Simulation summary

We ran r2SCAN+rVV10 on a-SiC1.778 (mass density 2.043 g cm⁻³) (remark: a learned potential made the glass) and found that its isochoric specific heat capacity from harmonic phonons at 500 K is 1.06 kJ/(kg K) and its isochoric specific heat capacity from harmonic phonons at 600 K is 1.14 kJ/(kg K). We ran r2SCAN+rVV10 on amorphous germanium-selenium-sulfur (28 at.% Ge, 53 at.% Se and 19 at.% S) (remark: a learned potential made the glass) and found that its isochoric specific heat capacity from harmonic phonons at 100 K is 0.226 kJ/(kg K), its isochoric specific heat capacity from harmonic phonons at 150 K is 0.280 kJ/(kg K), its isochoric specific heat capacity from harmonic phonons at 200 K is 0.310 kJ/(kg K), its isochoric specific heat capacity from harmonic phonons at 250 K is 0.327 kJ/(kg K), its isochoric specific heat capacity from harmonic phonons at 300 K is 0.338 kJ/(kg K) and its isochoric specific heat capacity from harmonic phonons at 400 K is 0.349 kJ/(kg K). We ran r2SCAN+rVV10 on a-Si29.8Ca6.1O60.9N3.2 (remark: a learned potential made the glass) and found that its isochoric specific heat capacity from harmonic phonons at 500 K is 0.946 kJ/(kg K) and its isochoric specific heat capacity from harmonic phonons at 600 K is 1.00 kJ/(kg K). We ran r2SCAN+rVV10 on amorphous arsenic-tellurium-selenium (11 at.% As, 50 at.% Te and 39 at.% Se) (remark: a learned potential made the glass) and found that its isochoric specific heat capacity from harmonic phonons at 500 K is 0.240 kJ/(kg K) and its isochoric specific heat capacity from harmonic phonons at 600 K is 0.241 kJ/(kg K). We ran r2SCAN+rVV10 on a-Nb18.2Hf10Te2.1O69.7 (remark: a learned potential made the glass) and found that its isochoric specific heat capacity from harmonic phonons at 500 K is 0.453 kJ/(kg K) and its isochoric specific heat capacity from harmonic phonons at 600 K is 0.469 kJ/(kg K). We ran r2SCAN+rVV10 on a-ITZO (In:Zn:Sn = 39:36:25) (remark: a learned potential made the glass) and found that its isochoric specific heat capacity from harmonic phonons at 500 K is 0.458 kJ/(kg K) and its isochoric specific heat capacity from harmonic phonons at 600 K is 0.471 kJ/(kg K). We ran r2SCAN+rVV10 on amorphous Ti56Zr44 oxide (remark: a learned potential made the glass) and found that its isochoric specific heat capacity from harmonic phonons at 500 K is 0.668 kJ/(kg K) and its isochoric specific heat capacity from harmonic phonons at 600 K is 0.693 kJ/(kg K). We ran r2SCAN on iron-zirconium-boron metallic glass (66 at.% Fe, 18 at.% Zr and 16 at.% B) (remark: a learned potential made the glass) and found that its isochoric specific heat capacity from harmonic phonons at 100 K is 0.226 kJ/(kg K), its isochoric specific heat capacity from harmonic phonons at 150 K is 0.308 kJ/(kg K), its isochoric specific heat capacity from harmonic phonons at 200 K is 0.355 kJ/(kg K), its isochoric specific heat capacity from harmonic phonons at 250 K is 0.383 kJ/(kg K), its isochoric specific heat capacity from harmonic phonons at 300 K is 0.401 kJ/(kg K) and its isochoric specific heat capacity from harmonic phonons at 400 K is 0.422 kJ/(kg K). We ran r2SCAN on amorphous Ni80B18Si2 (remark: a learned potential made the glass) and found that its isochoric specific heat capacity from harmonic phonons at 500 K is 0.477 kJ/(kg K) and its isochoric specific heat capacity from harmonic phonons at 600 K is 0.485 kJ/(kg K). We ran r2SCAN+rVV10 on a-Sn17.5Hf8.4Si3.9W2.6O67.5 (remark: a learned potential made the glass) and found that its isochoric specific heat capacity from harmonic phonons at 100 K is 0.146 kJ/(kg K), its isochoric specific heat capacity from harmonic phonons at 150 K is 0.216 kJ/(kg K), its isochoric specific heat capacity from harmonic phonons at 200 K is 0.272 kJ/(kg K), its isochoric specific heat capacity from harmonic phonons at 250 K is 0.315 kJ/(kg K), its isochoric specific heat capacity from harmonic phonons at 300 K is 0.348 kJ/(kg K) and its isochoric specific heat capacity from harmonic phonons at 400 K is 0.391 kJ/(kg K). When cobalt-iron-boron metallic glass (66 at.% Co, 20 at.% Fe and 14 at.% B) is calculated with r2SCAN (remark: a learned potential made the glass), the isochoric specific heat capacity from harmonic phonons at 500 K is 0.460 kJ/(kg K) and the isochoric specific heat capacity from harmonic phonons at 600 K is 0.467 kJ/(kg K). We ran r2SCAN+rVV10 on amorphous B57N31H12 at 2.640 g/cm³ (remark: a learned potential made the glass) and found that its isochoric specific heat capacity from harmonic phonons at 500 K is 1.51 kJ/(kg K) and its isochoric specific heat capacity from harmonic phonons at 600 K is 1.68 kJ/(kg K). We ran r2SCAN+rVV10 on a-SiB0.667 (mass density 2.215 g cm⁻³) (remark: a learned potential made the glass) and found that its isochoric specific heat capacity from harmonic phonons at 100 K is 0.284 kJ/(kg K), its isochoric specific heat capacity from harmonic phonons at 150 K is 0.478 kJ/(kg K), its isochoric specific heat capacity from harmonic phonons at 200 K is 0.632 kJ/(kg K), its isochoric specific heat capacity from harmonic phonons at 250 K is 0.749 kJ/(kg K), its isochoric specific heat capacity from harmonic phonons at 300 K is 0.837 kJ/(kg K) and its isochoric specific heat capacity from harmonic phonons at 400 K is 0.953 kJ/(kg K). We ran r2SCAN+rVV10 on amorphous B61Si28Zr11 oxide (remark: a learned potential made the glass) and found that its isochoric specific heat capacity from harmonic phonons at 100 K is 0.285 kJ/(kg K), its isochoric specific heat capacity from harmonic phonons at 150 K is 0.421 kJ/(kg K), its isochoric specific heat capacity from harmonic phonons at 200 K is 0.538 kJ/(kg K), its isochoric specific heat capacity from harmonic phonons at 250 K is 0.641 kJ/(kg K), its isochoric specific heat capacity from harmonic phonons at 300 K is 0.729 kJ/(kg K) and its isochoric specific heat capacity from harmonic phonons at 400 K is 0.869 kJ/(kg K). When iron-boron metallic glass (68 at.% Fe and 32 at.% B) is calculated with r2SCAN (remark: a learned potential made the glass), the isochoric specific heat capacity from harmonic phonons at 100 K is 0.218 kJ/(kg K), the isochoric specific heat capacity from harmonic phonons at 150 K is 0.330 kJ/(kg K), the isochoric specific heat capacity from harmonic phonons at 200 K is 0.405 kJ/(kg K), the isochoric specific heat capacity from harmonic phonons at 250 K is 0.456 kJ/(kg K), the isochoric specific heat capacity from harmonic phonons at 300 K is 0.490 kJ/(kg K) and the isochoric specific heat capacity from harmonic phonons at 400 K is 0.532 kJ/(kg K). When a-Hf12.2Ta10.2Al8.3Zr2.3O67 is calculated with r2SCAN+rVV10 (remark: a learned potential made the glass), the isochoric specific heat capacity from harmonic phonons at 100 K is 0.132 kJ/(kg K), the isochoric specific heat capacity from harmonic phonons at 150 K is 0.199 kJ/(kg K), the isochoric specific heat capacity from harmonic phonons at 200 K is 0.253 kJ/(kg K), the isochoric specific heat capacity from harmonic phonons at 250 K is 0.295 kJ/(kg K), the isochoric specific heat capacity from harmonic phonons at 300 K is 0.327 kJ/(kg K) and the isochoric specific heat capacity from harmonic phonons at 400 K is 0.369 kJ/(kg K).